## Sn5BiSe6 (C2/m), (010) surface, 6.2 Å film
DFT-r2SCAN results
surface energy: 0.4 J/m2

## monoclinic GeS2O8 (C2/m, monoclinic), neutral lithium interstitial (Li_i), pure-element reservoirs, 33-atom supercell
DFT-PBEsol results
remark: doubtful: it includes the strain energy of another functional's geometry
defect formation enthalpy ΔHf: -2.7 eV

## monoclinic MgSc2CSb (P2/m, monoclinic), silicon substituting for carbon (Si_C), on 1 of 6 sublattice sites
DFT-PBEsol results
near-Fermi-level density of states (DOS, window half-width ≈ 0.4 eV): 0.513 states/eV per atom

## tetragonal BaSrW2O8 (I-4m2, tetragonal)
DFT-HSE06 results
lattice constant a: 7.887 angstrom
cell parameter along the c axis: 7.042 angstrom
calculated density: 5.463 g/cm³
mean nearest-neighbour (NN) spacing: 1.916 angstrom
shortest interatomic distance: 1.770 angstrom

## Sr5Si4 (C2/m), (010) surface, 4.8 Å film
DFT-HSE06 results
vacuum work function: 2.4 eV

## triclinic Mn2CuAs2O8(001) surface (P-1, triclinic), t_film = 18.5 Å
DFT-r2SCAN results
mean nearest-neighbour (NN) spacing: 1.760 angstrom
slab thickness d between the centres of the outermost atoms: 17.45 angstrom
shortest interatomic distance: 1.667 angstrom

## rhombohedral BaMg2Ag2Ga2(10-11) surface (R-3m, rhombohedral), t_film = 3.9 Å
DFT-HSE06 results
vacuum work function: 3.6 eV

## cubic AuNiSb(110) surface (F-43m, cubic), t_film = 10.6 Å
DFT-HSE06 results
vacuum work function: 4.9 eV

## monoclinic Sr2AuBiO6 (C2/m, monoclinic), lutetium substituting for strontium (Lu_Sr), on 1 of 10 sublattice sites
DFT-HSE06 results
remark: doubtful: it includes the strain energy of another functional's geometry
substitution energy E_sub: -0.9 eV

## hexagonal MgIrGe (P-62m, hexagonal), gallium substituting for germanium (Ga_Ge) (next to 3 Ir and 6 Mg), on 1 of 9 sublattice sites
TPSS results
near-Fermi-level density of states (DOS, window half-width ≈ 0.4 eV): 0.328 states/eV per atom

## orthorhombic SiSe2 (Ibam, orthorhombic), palladium substituting for silicon (Pd_Si), on 1 of 16 sublattice sites
DFT-r2SCAN results
remark: doubtful: it includes the strain energy of another functional's geometry
substitution energy E_sub: 2.6 eV

## wurtzite-stannite Cu2ZnSiS4, bismuth substituting for zinc (Bi_Zn), on 1 of 4 sublattice sites
DFT-PBEsol results
total magnetization of the cell: 1 μB
maximum spin magnetic moment on a single atom: 0.247 μB

## Au4Cu3 (I4/mmm), (100) surface, 5.8 Å film
r2SCAN+SOC results
remark: doubtful
near-Fermi-level density of states (DOS, window half-width ≈ 0.2 eV): 0.247 states/eV per atom

## tetragonal Ag2CuSnSe4(100) surface (I-42m, tetragonal), t_film = 5.7 Å
DFT-r2SCAN results
vacuum work function: 5.2 eV

## tetragonal CaMgAg5 (I-4m2, tetragonal)
PET-OMat-S (machine-learned potential) results
heat of formation: -0.2 eV per atom

## tetragonal FeGa3 (P42/mnm, tetragonal)
DFT (LDA) results
calculated largest energy gap near the Fermi level: 0.441 eV
calculated HOMO-LUMO gap: 0.441 eV

## trigonal NiAuSnSb(11-20) surface (P3m1, trigonal), t_film = 8.2 Å
DFT-PBEsol results
vacuum work function: 4.7 eV

## elpasolite Rb2NaCuF6
DD-r2SCANH results
calculated HOMO-LUMO gap: 6.866 eV
maximum spin magnetic moment on a single atom: 1.351 μB

## Fe5Co2Ni5 (C2/m)
PBEsol+DMFT results
maximum PM-phase persistent d-shell moment: 2.053 μB
instantaneous d-shell moment (maximum over sites): 2.487 μB

## monoclinic TaMo3Se4Te4 (Cm, monoclinic), neutral oxygen interstitial (O_i), 24-atom simulation cell
rVV10+U results
near-Fermi-level density of states (DOS, window half-width ≈ 0.4 eV): 0.287 states/eV per atom

## monoclinic SrLaAgSe3(100) surface (P21/m, monoclinic), t_film = 15.3 Å
DFT-HSE06 results
electron affinity: 3.8 eV

## rhombohedral Cd2HgSe3 (R3, rhombohedral)
SCAN+rVV10 results
calculated largest energy gap near the Fermi level: 0.234 eV
calculated HOMO-LUMO gap: 0.234 eV

## rhombohedral IrPt3Ni3(0001) surface (R-3, rhombohedral), t_film = 8.6 Å
DFT-HSE06 results
net magnetization: 0.8 Bohr magnetons per atom

## cubic MnCo2Pb (Fm-3m, cubic)
PBEsol+DMFT results
maximum PM-phase persistent d-shell moment: 3.602 μB
instantaneous d-shell moment (maximum over sites): 3.741 μB

## tetragonal Mg2Rh3In (P4/mmm, tetragonal)
DFT-PBEsol results
heat of formation: -0.4 eV per atom

## monoclinic CoMnS3 (P21/m, monoclinic)
DFT-PBEsol results
near-Fermi-level density of states (DOS, window half-width ≈ 0.2 eV): 0.453 states/eV per atom
spin polarization around the Fermi energy: -21.04 %
maximum spin magnetic moment on a single atom: 2.183 μB

## orthorhombic TaCoTe5 (Cmcm, orthorhombic), sheet, 2-layer stack
r2SCAN+rVV10 results
near-Fermi-level density of states (DOS, window half-width ≈ 0.2 eV): 0.489 states/eV per atom

## trigonal TaMo3S7Te (P3m1, trigonal), neutral sulfur vacancy defect (Vac_S) (site 1 of 7), 36-atom simulation cell
optB88-vdW results
near-Fermi-level density of states (DOS, window half-width ≈ 0.4 eV): 0.157 states/eV per atom

## tetragonal Ca2AgAl7 (P4mm, tetragonal), neutral silver vacancy defect (Vac_Ag), pure-element reservoirs, 40-atom supercell
DFT-HSE06 results
remark: doubtful: it includes the strain energy of another functional's geometry
defect formation enthalpy ΔHf: 1.4 eV

## orthorhombic La2OSe2(110) surface (Cmc21, orthorhombic), t_film = 16.1 Å
HISS results
calculated minimum vertical band gap: 2.743 eV

## Mg2Zn5S7 (R3m), neutral S vacancy (site 3 of 7), 42-atom cell
DFT-HSE06 results
calculated largest energy gap near the Fermi level: 2.589 eV
calculated HOMO-LUMO gap: 2.589 eV

## NbMoB2 (Amm2), Ta substituting for Nb, 1 in 7
MACE-MPA-0 (machine-learned potential) results
substitution energy E_sub: -0.1 eV